Calculations on a Ga atom (neighbours O at 1.82, 1.82, 1.88 and 1.91 Å; nearest metal Ga at 2.83 Å; 2.61 Å from the defect) at interstitial H (charge +1; as a hydroxyl; nearest metals Zn at 2.4 Å, Ga at 2.6 Å, In at 2.7 Å, Ga at 2.9 Å and Ga at 3.3 Å) in amorphous In-Ga-Zn oxide (In:Ga:Zn = 1:4:1) with HSE06 on r²SCAN geometries (remark: such values missed their lab check; a learned potential made the glass) yield a NQCC C_Q for Ga-71 of -22.5 MHz and an electric-field-gradient (EFG) asymmetry η of 0.55.
Calculations on a Ga atom (neighbours O at 1.82, 1.83, 1.98, 2.01 and 2.22 Å; nearest metal Ga at 2.82 Å; 2.66 Å from the defect) at an O vacancy (charge +2; the missing O was bonded to 3 Ga; nearest metals Ga at 2.4 Å, Ga at 2.7 Å, Ga at 2.8 Å, Ga at 3.0 Å and Ga at 3.0 Å) in amorphous Ga2O3 with DFT-r2SCAN (remark: such values missed their lab check; a learned potential made the glass) yield a NQCC C_Q for Ga-71 of -34.5 MHz and an electric-field-gradient (EFG) asymmetry η of 0.64.
With LAK on r²SCAN geometries, we obtain for a Ga atom (with a share of the trapped electrons; neighbours O at 1.86, 1.90 and 1.94 Å; nearest metal Ga at 2.49 Å; 3.08 Å from the defect) at interstitial H (charge -1; as a hydroxyl; nearest metals Ga at 2.5 Å, Zn at 2.6 Å, Zn at 2.8 Å, Zn at 2.8 Å and Ga at 3.1 Å) in amorphous Ga-Zn oxide (Ga:Zn = 1:1) (remark: such values missed their lab check; a learned potential made the glass; metals trap two of the electrons; includes a lasting rearrangement of the glass; the sign means little, as η is near 1) a NQCC C_Q for Ga-71 of 16.0 MHz and an electric-field-gradient (EFG) asymmetry η of 0.91.
Calculations on a Ga atom (bonded to 4 O at 1.83 to 1.90 Å) in amorphous In-Ga oxide (In:Ga = 1:2) (defect-free, quenched sample 5) with HSE06 on r²SCAN geometries (remark: such values missed their lab check; a learned potential made the glass) yield a NQCC C_Q for Ga-71 of 10.3 MHz.
With DFT-r2SCAN, we obtain for a Ga atom (with a share of the trapped electrons; neighbours O at 1.86, 1.91 and 1.93 Å; nearest metal Ga at 2.54 Å; 3.04 Å from the defect) at interstitial H (charge -1; as a hydroxyl; nearest metals Ga at 2.3 Å, Ga at 2.3 Å, Zn at 3.0 Å, Ga at 3.0 Å and Ga at 3.1 Å) in gallium zinc oxide (amorphous, 5 Ga per 1 Zn) (remark: such values missed their lab check; a learned potential made the glass; the structure isn't a minimum in HSE06; metals trap two of the electrons) a NQCC C_Q for Ga-71 of -17.9 MHz and an electric-field-gradient (EFG) asymmetry η of 0.42.